Calculated properties

- HfSe2 [P63/mmc]: LDA (remark: doubtful: it includes the strain energy of another functional's geometry) ΔE relative to P21/c 80.03 meV per atom
- rutile-type ZrO2 [P42/mnm]: SevenNet-l3i5 (machine-learned potential) ΔE relative to P21/c 56.41 meV per atom
- tetragonal tungstia [P4/ncc]: TPSS (remark: doubtful: it includes the strain energy of another functional's geometry) ΔE relative to P21/c 2.65 meV per atom
- trigonal dicalcium germanate (Ca2GeO4) [P-3m1]: rigid-ion Morse (force field) ΔE relative to P21/c 88.21 meV per atom
- orthorhombic disilver telluride (Ag2Te) [Cmce]: WC (remark: doubtful: it includes the strain energy of another functional's geometry) ΔE relative to P21/c 61.19 meV per atom
- orthorhombic magnesium metasilicate (MgSiO3) [Pnma]: r2SCAN+D3(BJ) (remark: doubtful: it includes the strain energy of another functional's geometry) ΔE relative to P21/c 168.7 meV per atom
- molybdic anhydride-II [P2_1/m]: rVV10 ΔE relative to P21/c 25.72 meV per atom
- tetragonal technetium(IV) oxide (TcO2) [I4_1/amd]: MACE-MPA-0 (machine-learned potential) ΔE relative to P21/c 193.0 meV per atom
- ZrS2 [Fm-3m]: GFN1-xTB (tight binding) ΔE relative to P21/c 81.37 meV per atom
- orthorhombic hafnium(IV) oxide (HfO2) [Pca2_1]: SevenNet-l3i5+D3(BJ) (machine-learned potential) ΔE relative to P21/c 18.87 meV per atom
- tetragonal ordered Hf0.5Zr0.5O2 [I4_1/a]: PBE (remark: doubtful: it includes the strain energy of another functional's geometry) ΔE relative to P21/c 15.33 meV per atom
- cubic sodium yttrium chloride (Na3YCl6) [Fm-3m]: PET-OMat-S (machine-learned potential) ΔE relative to P21/c 137.8 meV per atom